Ta4B4Sb (space group Immm), (001) surface / r²SCAN / surface energy σ: 0.03 J m-2
CsRb3Lu4O8 (space group R-3m), (01-12) surface / r²SCAN / surface energy σ: 0.53 J m-2
AlBPN (space group R3m), (11-20) surface / r²SCAN+rVV10 / surface energy σ: 1.78 J m-2
TiPt8 (space group I4/mmm), (211) surface / r²SCAN / surface energy σ: 2.16 J m-2
CaLaGe3 (space group Cmcm), (101) surface / r²SCAN / surface energy σ: 0.64 J m-2
KMn3Sb4 (space group P-3m1), (10-13) surface / r²SCAN / surface energy σ: 0.49 J m-2
NaTa2N3 (space group P-3m1, #164), (01-12) face / r²SCAN / surface energy σ: 0.97 J m-2
Zr6Hg6C5 (space group P-3m1), (0001) surface / r²SCAN / surface energy σ: 0.28 J m-2
Li2CaAl2O2N2 (space group P42/m, #84), (100) face / r²SCAN / surface energy σ: 1.09 J m-2
La3N2F2 (space group R-3m, #166), (0001) face / r²SCAN+D4 / surface energy σ: 0.13 J m-2
Zr2Fe3Ni (space group P63/mmc, #194), (11-21) face / r²SCAN / surface energy σ: 2.35 J m-2
Sr2CuO2Cl (space group R-3m, #166), (0001) face / r²SCAN / surface energy σ: 0.56 J m-2
Zr3WC4 (space group P63/mmc, #194), (10-11) face / r²SCAN / surface energy σ: 2.73 J m-2
HgIn2S4 (space group Fd-3m), (210) surface / r²SCAN+rVV10 / surface energy σ: 0.65 J m-2
Na2TeO4 (space group Pbcn, #60), (101) face / r²SCAN / surface energy σ: 0.71 J m-2
pyrite-type PdSb2, (210) face / r²SCAN / surface energy σ: 0.81 J m-2
YPdIn2 (space group Cmcm, #63), (010) face, different surface termination / r²SCAN / surface energy σ: 1.06 J m-2
YNb3Se6 (space group P6322, #182), (11-20) face / r²SCAN / surface energy σ: 0.97 J m-2
KNbTeO6 (space group P41, #76), (102) face / r²SCAN (remark: may be polar) / surface energy σ: 1.00 J m-2
K2Cd3Te4 (space group C2/c, #15), (100) face / r²SCAN+rVV10 / surface energy σ: 0.29 J m-2
CuMnS2 (space group Cm, #8), (111) face / r²SCAN / surface energy σ: 0.43 J m-2
Zr3CN2 (space group P63/mmc), (20-21) surface / r²SCAN / surface energy σ: 2.17 J m-2
LiHgCd3InTe2Se4 (space group P-421m, #113), (001) face / r²SCAN / surface energy σ: 0.25 J m-2
ScZr2Ni2 (space group C2/m, #12), (20-1) face, spin-restricted / r²SCAN / surface energy σ: 1.67 J m-2
Mg4Rh7As6 (space group Im-3m, #229), (110) face / r²SCAN / surface energy σ: 1.28 J m-2
In4SbAs3 (space group Cmcm, #63), (332) face / r²SCAN+rVV10 / surface energy σ: 0.52 J m-2
TiSnB2O3N2 (space group P312, #149), (11-23) face / r²SCAN / surface energy σ: 1.29 J m-2
TaCo4Al3 (space group I4/mmm), (116) surface / r²SCAN / surface energy σ: 2.66 J m-2
Mg3Pt17Ga4 (space group P422), (100) surface / r²SCAN / surface energy σ: 1.94 J m-2
Rb16B8O21 (space group P1, #1), (010) face / r²SCAN / surface energy σ: 0.33 J m-2
LiAg3Ta4O12 (space group R3c, #161), (11-20) face / r²SCAN / surface energy σ: 1.43 J m-2
HfMo7 (space group Im-3m, #229), (310) face / r²SCAN / surface energy σ: 3.14 J m-2